crystal & case & theory & remark & result \\
\hline
gas-phase reaction Ir(iPr-amd)3 → Ir(iPr-amd)2 + iPr-amd & iPr-amd: N,N'-diisopropylacetamidinato & a collision-limit estimate on ωB97M(2)//PBE0-D3(BJ) & not checked against measurements & upper bound on log10(k∞/s⁻¹) at 200 °C -12.0; upper bound on log10(k∞/s⁻¹) at 300 °C -5.7; upper bound on log10(k∞/s⁻¹) at 400 °C -1.3 \\
gas-phase reaction TiCpH3 → TiCpH2 + H & - & a collision-limit estimate on ωB97M-V//PBE0-D3(BJ) & not checked against measurements & upper bound on log10(k∞/s⁻¹) at 200 °C -8.3; upper bound on log10(k∞/s⁻¹) at 300 °C -3.9; upper bound on log10(k∞/s⁻¹) at 400 °C -0.8 \\
gas-phase reaction MgCp(OMe) → MgCp + OMe & - & a collision-limit estimate on ωB97M(2)//PBE0-D3(BJ) & not checked against measurements & upper bound on log10(k∞/s⁻¹) at 200 °C -24.5; upper bound on log10(k∞/s⁻¹) at 300 °C -17.1; upper bound on log10(k∞/s⁻¹) at 400 °C -11.9 \\
gas-phase reaction Al(Me-amd)3 → Al(Me-amd)2 + Me-amd & Me-amd: N,N'-dimethylacetamidinato & a collision-limit estimate on ωB97M-V//PBE0-D3(BJ) & not checked against measurements & upper bound on log10(k∞/s⁻¹) at 200 °C -31.3; upper bound on log10(k∞/s⁻¹) at 300 °C -22.1; upper bound on log10(k∞/s⁻¹) at 400 °C -15.6 \\
gas-phase reaction Ca(Me-amd)2 → Ca(Me-amd) + Me-amd & Me-amd: N,N'-dimethylacetamidinato & a collision-limit estimate on CCSD(T)//PBE0-D3(BJ) & not checked against measurements; the program warned about an electronic state & upper bound on log10(k∞/s⁻¹) at 200 °C -26.5; upper bound on log10(k∞/s⁻¹) at 300 °C -18.3; upper bound on log10(k∞/s⁻¹) at 400 °C -12.5 \\
gas-phase reaction LaCp2(hmds) → LaCp2 + hmds & hmds: bis(trimethylsilyl)amido & a collision-limit estimate on PBE0-D3(BJ) & not checked against measurements & upper bound on log10(k∞/s⁻¹) at 200 °C -27.5; upper bound on log10(k∞/s⁻¹) at 300 °C -18.7; upper bound on log10(k∞/s⁻¹) at 400 °C -12.6 \\
gas-phase reaction CuCp(NCMe) → CuCp + MeCN & NCMe: acetonitrile & a collision-limit estimate on PBE0-D3(BJ) & not checked against measurements & upper bound on log10(k∞/s⁻¹) at 200 °C 0.2; upper bound on log10(k∞/s⁻¹) at 300 °C 3.2; upper bound on log10(k∞/s⁻¹) at 400 °C 5.3 \\
the gas-phase reaction ZnCpMe → ZnCp + Me & - & a collision-limit estimate on ωB97M(2)//PBE0-D3(BJ) & not checked against measurements & upper bound on log10(k∞/s⁻¹) at 200 °C -16.0; upper bound on log10(k∞/s⁻¹) at 300 °C -10.0; upper bound on log10(k∞/s⁻¹) at 400 °C -5.8 \\
gas-phase reaction LaCp2(SiH3) → LaCp2 + SiH3 & - & a collision-limit estimate on CCSD(T)//PBE0-D3(BJ) & not checked against measurements; a large T1 diagnostic & upper bound on log10(k∞/s⁻¹) at 200 °C -10.5; upper bound on log10(k∞/s⁻¹) at 300 °C -5.5; upper bound on log10(k∞/s⁻¹) at 400 °C -1.9 \\
gas-phase reaction BMe2(OAc) → BMe2 + OAc & - & a collision-limit estimate on CCSD(T)//PBE0-D3(BJ) & not checked against measurements; the program warned about an electronic state & upper bound on log10(k∞/s⁻¹) at 200 °C -41.4; upper bound on log10(k∞/s⁻¹) at 300 °C -30.6; upper bound on log10(k∞/s⁻¹) at 400 °C -23.0 \\
gas-phase reaction Ag(guan) → Ag + guan & guan: N,N'-diisopropyl-2-dimethylamidoguanidinato & a collision-limit estimate on CCSD(T)//PBE0-D3(BJ) & not checked against measurements; the program warned about an electronic state & upper bound on log10(k∞/s⁻¹) at 200 °C -5.3; upper bound on log10(k∞/s⁻¹) at 300 °C -1.4; upper bound on log10(k∞/s⁻¹) at 400 °C 1.3 \\
gas-phase reaction Sr(NEt2)2 → Sr(NEt2) + NEt2 & - & a collision-limit estimate on r2SCAN-D4//PBE0-D3(BJ) & not checked against measurements & upper bound on log10(k∞/s⁻¹) at 400 °C 0.0 \\
gas-phase reaction SiH3Ph → SiH3 + Ph & - & a collision-limit estimate on CCSD(T)//PBE0-D3(BJ) & not checked against measurements & upper bound on log10(k∞/s⁻¹) at 200 °C -26.3; upper bound on log10(k∞/s⁻¹) at 300 °C -18.6; upper bound on log10(k∞/s⁻¹) at 400 °C -13.1 \\
gas-phase reaction TaF → Ta + F & - & a collision-limit estimate on CCSD(T)//PBE0-D3(BJ) & not checked against measurements; spin-orbit coupling is treated only roughly; the program warned about an electronic state & upper bound on log10(k∞/s⁻¹) at 200 °C -46.8; upper bound on log10(k∞/s⁻¹) at 300 °C -35.9; upper bound on log10(k∞/s⁻¹) at 400 °C -28.3 \\
the gas-phase reaction Cu(iPr-amd)2 → Cu(iPr-amd) + iPr-amd & iPr-amd: N,N'-diisopropylacetamidinato & a collision-limit estimate on PBE0-D3(BJ) & not checked against measurements & upper bound on log10(k∞/s⁻¹) at 400 °C -0.3 \\
gas-phase reaction AlMeCl2 → AlCl2 + Me & - & a collision-limit estimate on PBE0-D3(BJ) & not checked against measurements & upper bound on log10(k∞/s⁻¹) at 200 °C -19.7; upper bound on log10(k∞/s⁻¹) at 300 °C -13.2; upper bound on log10(k∞/s⁻¹) at 400 °C -8.6 \\
gas-phase reaction Ir(C5Me5)(cod) → Ir(cod) + C5Me5 & cod: 1,5-cyclooctadiene & a collision-limit estimate on ωB97M(2)//PBE0-D3(BJ) & not checked against measurements; far from the other functionals & upper bound on log10(k∞/s⁻¹) at 200 °C -37.0; upper bound on log10(k∞/s⁻¹) at 300 °C -26.9; upper bound on log10(k∞/s⁻¹) at 400 °C -19.9 \\
gas-phase reaction ZrEt(OMe)3 → Zr(OMe)3 + Et & - & a collision-limit estimate on CCSD(T)//PBE0-D3(BJ) & not checked against measurements & upper bound on log10(k∞/s⁻¹) at 400 °C -1.6 \\
the gas-phase reaction W(CO)5(NH3) → W(CO)4(NH3) + CO & - & a collision-limit estimate on ωB97M-V//PBE0-D3(BJ) & not checked against measurements & upper bound on log10(k∞/s⁻¹) at 200 °C 0.2; upper bound on log10(k∞/s⁻¹) at 300 °C 3.3; upper bound on log10(k∞/s⁻¹) at 400 °C 5.6 \\
the gas-phase reaction TaF5(NH3) → TaF5 + NH3 & - & a collision-limit estimate on ωB97M(2)//PBE0-D3(BJ) & not checked against measurements & upper bound on log10(k∞/s⁻¹) at 200 °C 2.4; upper bound on log10(k∞/s⁻¹) at 300 °C 4.9; upper bound on log10(k∞/s⁻¹) at 400 °C 6.6 \\
gas-phase reaction RhCl(PF3)2 → RhCl(PF3) + PF3 & - & a collision-limit estimate on PBE0-D3(BJ) & not checked against measurements; spin-orbit coupling is treated only roughly; a ground state's spin is unsure & upper bound on log10(k∞/s⁻¹) at 200 °C -2.5; upper bound on log10(k∞/s⁻¹) at 300 °C 1.4 \\
the gas-phase reaction BH3(py) → BH3 + pyridine & py: pyridine & a collision-limit estimate on CCSD(T)//PBE0-D3(BJ) & not checked against measurements & upper bound on log10(k∞/s⁻¹) at 200 °C 2.9 \\
gas-phase reaction Cu(nacnac) → Cu + nacnac & nacnac: N,N'-dimethyl-2,4-pentanediiminato & a collision-limit estimate on CCSD(T)//PBE0-D3(BJ) & not checked against measurements; the program warned about an electronic state & upper bound on log10(k∞/s⁻¹) at 200 °C -23.8; upper bound on log10(k∞/s⁻¹) at 300 °C -16.5; upper bound on log10(k∞/s⁻¹) at 400 °C -11.4 \\
gas-phase reaction [Li(OMe)]2 → 2 Li(OMe) & - & a collision-limit estimate on CCSD(T)//PBE0-D3(BJ) & not checked against measurements & upper bound on log10(k∞/s⁻¹) at 400 °C -1.7 \\